[transition-state theory on r2SCAN+rVV10 (no better than guessing on published processes)] Si0.5Ge0.5(100), with OH on each dimer's Si and H on its Ge, on alternate sides of the row versus amorphous HfO2 with 6.7 OH per nm², initial uptake of tetrakis(dimethylamido)hafnium with no inhibitor, precursor pressure of 10 Pa (remark: this method missed its lab check on sticking probabilities; first steps on ideal surfaces, not a film's selectivity; one patch of a glass that a learned potential made; this approach missed its lab check on selectivity; uptake on hydroxylated SiGe may be too high): log10 of the uptake rate on hydroxylated SiGe over that on HfO2 at 150 °C = 0.0, log10 of the uptake rate on hydroxylated SiGe over that on HfO2 at 250 °C = 0.0, log10 of the uptake rate on hydroxylated SiGe over that on HfO2 at 350 °C = 0.0